DFT results

| Formula | Symmetry | System | Functional | Median free path (heat carriers) [nm] | Median speed (heat carriers) [km/s] | Median lifetime (heat carriers) [ps] |
|---|---|---|---|---|---|---|
| ordered BeSnAs0.5P1.5 | C2 | at 300 K | r2SCAN meta-GGA | 400 | 2.9 | 130 |
| RbBS3 | P21/c | at 300 K | r2SCAN meta-GGA | 4.8 | 1.8 | 2.8 |
| TbS2 | P21/c | at 600 K | r2SCAN meta-GGA | 9.4 | 2.4 | 3.8 |
| AgCrO2 | P2/c | at 600 K | r2SCAN+U | 20 | 4.0 | 4.8 |
| SrThP2S8 | P42/mbc | at 300 K | r2SCAN+rVV10 | 84 | 2.1 | 31 |
| FeRhF6 | R-3 | at 600 K | r2SCAN+U | 15 | 3.5 | 4.0 |
| Li2BeF4 | R-3 | at 600 K | r2SCAN meta-GGA | 11 | 2.7 | 3.5 |
| VO | Pmmn | at 300 K | r2SCAN+U | 76 | 3.6 | 17 |
| CrSnO4 | P21/c | at 300 K | r2SCAN+U | 62 | 3.8 | 14 |
| Ca5V3O12F | P-1 | at 300 K | r2SCAN meta-GGA | 1.3 | 1.9 | 0.79 |
| P2Te2O9 | Cc | at 300 K | r2SCAN meta-GGA | 43 | 2.6 | 16 |
| MgGeP2 | I-42d | at 600 K | r2SCAN meta-GGA | 79 | 3.2 | 24 |
| MnSc2Se4 | Fd-3m | at 600 K | r2SCAN meta-GGA | 46 | 2.2 | 17 |
| MgGaAlTeSe3 | P1 | at 600 K | r2SCAN+rVV10 | 44 | 2.2 | 18 |
| CoMn5O12 | C2/m | at 300 K | r2SCAN+U+rVV10 | 86 | 5.2 | 16 |
| DyTaO4 | P2/c | at 600 K | r2SCAN meta-GGA | 12 | 2.7 | 4.0 |